Calculated properties

GGA-PBEsol predicts that BiTaO4 in Cm has a heat of formation of -2.2 eV per atom.

WC gives cubic silver tetracyanoborate in P$\bar{4}$3m, no. 215 a heat of formation of 0.3 eV per atom.

r2SCAN meta-GGA gives tetragonal CaZnN in P4$_{2}$/mmc, no. 131 a heat of formation of -0.5 eV per atom.

r2SCAN meta-GGA predicts that monoclinic Sn$_{5}$GeSiC in Pm, no. 6 (remark: doubtful: it includes the strain energy of another functional's geometry) has a heat of formation of 0.4 eV per atom.

MS0 gives monoclinic TaNb$_{3}$P$_{4}$ in Cm, no. 8 (remark: doubtful: it includes the strain energy of another functional's geometry) a heat of formation of -0.9 eV per atom.

LAK predicts that rhombohedral chromium(III) fluoride in R$\bar{3}$c, no. 167 (remark: doubtful: it includes the strain energy of another functional's geometry) has a heat of formation of -3.2 eV per atom. Experimentally, it has a formation enthalpy of -265.2 kcal/mol (298 K).

r2SCAN meta-GGA gives monoclinic yttrium sulfide in C2/m, no. 12 a heat of formation of -2.4 eV per atom. Measurements on Y2S3 (P21/m) find a formation enthalpy of -1180 kJ/mol, or -2.446 eV/atom (298 K).

GGA-PBEsol gives tetragonal Al$_{3}$BP$_{4}$ in P$\bar{4}$m2, no. 115 a heat of formation of -0.4 eV per atom.